DFT results

cubic Ba3SnO (110)/orthorhombic InS (100) stack
functional: r2SCAN+rVV10
remark: this method failed a lab check: work of separation
interface separation energy: 1.14 J m-2

η′-Cu6Sn5 (110)/tetragonal MoSi2 (101) stack
functional: r2SCAN+rVV10
interface separation energy: 2.18 J m-2
shortest interatomic distance across the interface: 2.19 angstrom
work function of Cu6Sn5 minus that of MoSi2: -0.61 eV

chalcopyrite MgGeAs2 (110)/tetragonal CuInSe2 (110) stack
functional: r2SCAN+rVV10
interface separation work (W_sep): 1.30 J m-2
shortest interatomic distance across the interface: 2.35 angstrom
interfacial dipole: -0.14 eV

Cr (110) on top of TiN (110)
functional: r2SCAN+rVV10
work of interfacial separation per unit area: 3.69 J m-2
work of adhesion (capped at twice the metal surface energy): 3.69 J m-2
contact angle θ: 80 °
equilibrium interfacial distance d_0: 1.91 angstrom